| Crystal | System | Theory | Remark | Area-normalised count of contacts from film oxygen to electrode chromium [per nm²] | min. contact length (film O to electrode Cr) [Å] | avg. contact length, film O to electrode Cr [Å] | Area-normalised count of contacts from film lead to electrode chromium [per nm²] | min. contact length (film Pb to electrode Cr) [Å] | avg. contact length, film Pb to electrode Cr [Å] |
|---|---|---|---|---|---|---|---|---|---|
| shorted PbTiO3-based FeCAP (P4mm phase, (001) orientation) with Cr(001) electrodes | 16 cation planes thick, ending in TiO2 below and PbO above, bcc Cr strained to fit the film, abrupt single-domain model, polarized away from the top interface, at the interface that the polarization points away from | r2SCAN+rVV10 | not checked against measurements | 6.6 | 1.71 | 1.71 | 6.6 | 2.68 | 2.68 |